DFT results

Pd2NiTa [Pmmn] by DFT (r2SCAN) => mean Bader basin volume (Ta) 12.8 Å³, mean Bader basin volume (Ni) 12.1 Å³, mean Bader basin volume (Pd) 16.0 Å³
AcAg2 [P6/mmm] by DFT (r2SCAN) => mean Bader basin volume (Ac) 27.7 Å³, mean Bader basin volume (Ag) 26.9 Å³
GaPtCoTi [F-43m] by DFT (r2SCAN) => mean Bader basin volume (Ti) 9.2 Å³, mean Bader basin volume (Co) 13.0 Å³, mean Bader basin volume (Pt) 21.4 Å³, mean Bader basin volume (Ga) 12.4 Å³
orthorhombic TiBaO3 by DFT (r2SCAN) => mean Bader basin volume (Ba) 20.6 Å³, mean Bader basin volume (Ti) 7.1 Å³, mean Bader basin volume (O) 12.5 Å³
Fe3MnSi8 [P4/mmm] by DFT (r2SCAN) => mean Bader basin volume (Mn) 10.6 Å³, mean Bader basin volume (Fe) 11.3 Å³, mean Bader basin volume (Si) 13.0 Å³
Mn3HfP2 [C2/m] by DFT (r2SCAN) => mean Bader basin volume (Hf) 13.7 Å³, mean Bader basin volume (Mn) 10.9 Å³, mean Bader basin volume (P) 16.9 Å³
Sc2FeSi2 [C2/m] by DFT (r2SCAN) => mean Bader basin volume (Sc) 11.4 Å³, mean Bader basin volume (Fe) 15.7 Å³, mean Bader basin volume (Si) 21.8 Å³
hexagonal Na3P by DFT (r2SCAN) => mean Bader basin volume (Na) 11.3 Å³, mean Bader basin volume (P) 58.3 Å³
Cu9SrSi4 [I4/mcm] by DFT (r2SCAN) => mean Bader basin volume (Sr) 17.2 Å³, mean Bader basin volume (Cu) 12.4 Å³, mean Bader basin volume (Si) 14.9 Å³
Tl2AlCr2Te6 [C2/m] by r²SCAN+rVV10 => mean Bader basin volume (Tl) 30.8 Å³, mean Bader basin volume (Al) 7.5 Å³, mean Bader basin volume (Cr) 12.4 Å³, mean Bader basin volume (Te) 38.1 Å³
C13H13BrN2O3 [P-1] by r²SCAN+rVV10 => mean Bader basin volume (C) 9.1 Å³, mean Bader basin volume (H) 6.2 Å³, mean Bader basin volume (O) 15.1 Å³, mean Bader basin volume (N) 13.3 Å³, mean Bader basin volume (Br) 36.0 Å³
Na2LiLaCl6 [R3] by r²SCAN+rVV10 => mean Bader basin volume (Na) 9.2 Å³, mean Bader basin volume (Li) 3.9 Å³, mean Bader basin volume (La) 20.8 Å³, mean Bader basin volume (Cl) 34.6 Å³
InAgCu2 [Fm-3m] by DFT (r2SCAN) => mean Bader basin volume (Cu) 13.3 Å³, mean Bader basin volume (Ag) 17.2 Å³, mean Bader basin volume (In) 17.3 Å³
AlCsPo2 [C2/c] by r²SCAN+rVV10 => mean Bader basin volume (Cs) 41.9 Å³, mean Bader basin volume (Al) 10.1 Å³, mean Bader basin volume (Po) 58.1 Å³
Hg3MgS4 [P-43m] by r²SCAN+rVV10 => mean Bader basin volume (Mg) 6.4 Å³, mean Bader basin volume (Hg) 24.9 Å³, mean Bader basin volume (S) 29.2 Å³
In2Ti4CN [P-3m1] by DFT (r2SCAN) => mean Bader basin volume (Ti) 10.3 Å³, mean Bader basin volume (In) 25.4 Å³, mean Bader basin volume (C) 13.6 Å³, mean Bader basin volume (N) 12.1 Å³
RbCuS [Pnma] by r²SCAN+rVV10 => mean Bader basin volume (Rb) 30.8 Å³, mean Bader basin volume (Cu) 24.7 Å³, mean Bader basin volume (S) 35.3 Å³
MgLa2O2Se2 [P-4m2] by DFT (r2SCAN) => mean Bader basin volume (La) 19.9 Å³, mean Bader basin volume (Mg) 6.9 Å³, mean Bader basin volume (O) 13.2 Å³, mean Bader basin volume (Se) 39.9 Å³
Sc4NS3 [Cmmm] by DFT (r2SCAN) => mean Bader basin volume (Sc) 10.3 Å³, mean Bader basin volume (N) 16.4 Å³, mean Bader basin volume (S) 23.8 Å³
Ca2Pd3PtSi4 [P-4m2] by DFT (r2SCAN) => mean Bader basin volume (Ca) 13.1 Å³, mean Bader basin volume (Pd) 21.3 Å³, mean Bader basin volume (Pt) 23.8 Å³, mean Bader basin volume (Si) 15.1 Å³
Zr2Te2Se [P-3m1] by r²SCAN+rVV10 => mean Bader basin volume (Zr) 14.9 Å³, mean Bader basin volume (Te) 38.9 Å³, mean Bader basin volume (Se) 25.8 Å³
Pd6NiV [P4/mmm] by DFT (r2SCAN) => mean Bader basin volume (V) 9.9 Å³, mean Bader basin volume (Ni) 11.4 Å³, mean Bader basin volume (Pd) 15.5 Å³
Sr2ZnMoO6 [Fm-3m] by DFT (r2SCAN) => mean Bader basin volume (Sr) 16.1 Å³, mean Bader basin volume (Zn) 8.1 Å³, mean Bader basin volume (Mo) 8.1 Å³, mean Bader basin volume (O) 12.7 Å³
InAgAu2 [I4/mmm] by DFT (r2SCAN) => mean Bader basin volume (Au) 20.6 Å³, mean Bader basin volume (Ag) 16.4 Å³, mean Bader basin volume (In) 16.1 Å³
ScSiSe3 [R-3] by r²SCAN+rVV10 => mean Bader basin volume (Sc) 11.0 Å³, mean Bader basin volume (Si) 10.4 Å³, mean Bader basin volume (Se) 33.4 Å³
PuIn2TlCl6 [P2_1/c] by r²SCAN+U => mean Bader basin volume (Tl) 33.4 Å³, mean Bader basin volume (In) 32.0 Å³, mean Bader basin volume (Pu) 20.5 Å³, mean Bader basin volume (Cl) 33.9 Å³
IrTb6Br10 [P-1] by r²SCAN+rVV10 => mean Bader basin volume (Tb) 17.8 Å³, mean Bader basin volume (Ir) 35.7 Å³, mean Bader basin volume (Br) 38.0 Å³
BaHgPuTe3 [P21/m] by r²SCAN+rVV10 => mean Bader basin volume (Ba) 27.7 Å³, mean Bader basin volume (Hg) 27.6 Å³, mean Bader basin volume (Pu) 22.7 Å³, mean Bader basin volume (Te) 41.3 Å³
GaTl2NaBr4 [P2/m] by r²SCAN+rVV10 => mean Bader basin volume (Na) 10.0 Å³, mean Bader basin volume (Tl) 32.2 Å³, mean Bader basin volume (Ga) 23.6 Å³, mean Bader basin volume (Br) 38.9 Å³
Sn2In6Ag [C2/m] by DFT (r2SCAN) => mean Bader basin volume (Ag) 22.8 Å³, mean Bader basin volume (In) 26.6 Å³, mean Bader basin volume (Sn) 28.9 Å³
Cs2W(O2)4 [P21/c] by DFT (r2SCAN) => mean Bader basin volume (Cs) 35.9 Å³, mean Bader basin volume (W) 8.5 Å³, mean Bader basin volume (O) 14.9 Å³
WSrON2 [P1] by DFT (r2SCAN) => mean Bader basin volume (Sr) 15.6 Å³, mean Bader basin volume (W) 9.6 Å³, mean Bader basin volume (O) 12.5 Å³, mean Bader basin volume (N) 13.3 Å³